r2SCAN predicts that Y₄AgIn₃ (P4/mmm) (remark: the magnetic order is undecided) has a largest atomic moment of 0.07 μB, a magnetisation of 0.01 T, a size of the spin polarisation at Fermi level of 10 % and a lead of parallel spins over the best other order of 0.0 meV per magnetic atom.
HSE06 predicts that CsAs₂Te₄ (P1) has a calculated band gap of 1.10 eV.
r2SCAN+U gives MnV(P2O7)2 (P1) a shear modulus of 40 GPa and a Young's modulus of 98 GPa.
r2SCAN predicts that MnCo₅Al₄ (R3̄m) has a calculated band gap of 0.00 eV.
r2SCAN gives VMoAs₂ (Pmc2₁) a magnetic moment of 0.00 μB/atom.
r2SCAN gives BaSiP₂ (I4̄2d) a magnetic moment of 0.00 μB/atom.
HSE06 gives Hf₂(CN₂)N₂ (P3̄m1) a calculated least direct gap of 3.87 eV and a calculated band gap with spin-orbit coupling of 3.54 eV.
r2SCAN+rVV10 gives FeAsS (P21/c) a shear modulus of 133 GPa and a Young's modulus of 312 GPa.
r2SCAN predicts that CsVN₂ (Fd3̄m) has a bulk modulus of 116 GPa.
r2SCAN predicts that ZnAlPS (R3m) has a density of 3.22 g/cm³, an energy above competing phases of -10 meV/atom and a cohesive energy of 3.72 eV/atom.
r2SCAN+rVV10 predicts that In₃AsP₂ (Imm2) has a bulk modulus of 67 GPa.
r2SCAN gives Sr4SnN4 (P21/c) a calculated least direct gap of 1.16 eV.